Compound  Symmetry  System  Theory  Remark  Result
InGa4PAs4  R3m  under an applied pressure of 2 GPa  HSE06 hybrid DFT  -  computed Eg 1.1 eV
Hf3S5Te  P3m1  -  r²SCAN+rVV10  -  formation energy -1.7 eV per atom
SnGe4  Imma  -  GFN1-xTB (tight binding)  without LO-TO splitting  highest-frequency Γ mode without LO–TO splitting 237 1/cm
CsAg2Br3  Immm  -  r²SCAN+D3(BJ)-ATM+SOC  -  formation energy -1.1 eV per atom
MgZrF6  Fm-3m  -  DFT-LDA  -  volume 15 Å³ per atom
RuNi3Al4  Im-3m  -  r2SCAN meta-GGA  -  D_calc 6.573 g/cc; mean NN distance 2.509 Å; unit-cell edge length a 5.795 Å; mean bond length between the Ru site and its 8 nearest neighbours 2.509 Å
Ba2HfO4  Pbam  -  r2SCAN meta-GGA  without LO-TO splitting  highest-frequency Γ mode without LO–TO splitting 625 1/cm
In4AlPN4  Imm2  -  DFT (PBEsol)  -  volume 16 Å³ per atom